ZrSnO4 (I41/amd)
functional: PBEsol
crystallographic density D_x: 5.784 g/cm³
average nearest-neighbor distance: 1.972 Å
length of lattice vector a: 6.795 Å
unit-cell parameter c: 6.814 Å
avg. NN distance at the Sn site (4 neighbors): 1.943 Å

MoCu (P4/mmm)
functional: PBE
electronic DOS in a window of about ±0.2 eV centered on the Fermi energy: 0.657 states/eV per atom
avg. Fermi velocity v_F: 5.706 10⁵ m/s